Simulation summary

According to DFT (PBE), tetragonal PbSn (space group No. 123) (1/1 superlattice) has a directionally averaged bare plasma frequency of 8.835 eV, an in-plane Drude plasma frequency of 9.070 eV, a c-axis Drude plasma frequency of 8.347 eV, a product of resistivity and electron mean free path, averaged over directions of 8.421 10⁻¹⁶ Ω m², a ρλ perpendicular to the c-axis of 8.077 10⁻¹⁶ Ω m² and an out-of-plane (c-axis) ρλ product of 9.204 10⁻¹⁶ Ω m².
According to TPSS, TiAl (space group P-6m2) (1 + 1 superlattice) has a directionally averaged bare plasma frequency of 4.708 eV, an in-plane Drude plasma frequency of 5.172 eV, a c-axis Drude plasma frequency of 3.603 eV, a product of resistivity and electron mean free path, averaged over directions of 7.950 10⁻¹⁶ Ω m², a ρλ perpendicular to the c-axis of 6.791 10⁻¹⁶ Ω m² and an out-of-plane (c-axis) ρλ product of 12.07 10⁻¹⁶ Ω m².
According to MS2, tetragonal AgPt (space group No. 123) (1/1 superlattice) has a directionally averaged bare plasma frequency of 6.947 eV, an in-plane Drude plasma frequency of 7.679 eV, a c-axis Drude plasma frequency of 5.181 eV, a product of resistivity and electron mean free path, averaged over directions of 8.260 10⁻¹⁶ Ω m², a ρλ perpendicular to the c-axis of 6.724 10⁻¹⁶ Ω m² and an out-of-plane (c-axis) ρλ product of 15.21 10⁻¹⁶ Ω m².
At the DFT (PBEsol) level, Ag (space group Fm-3m) shows a directionally averaged bare plasma frequency of 9.224 eV and a product of resistivity and electron mean free path, averaged over directions of 8.329 10⁻¹⁶ Ω m². Experimentally, it has a plasma energy of 9 eV (approximate, Drude plasma energy).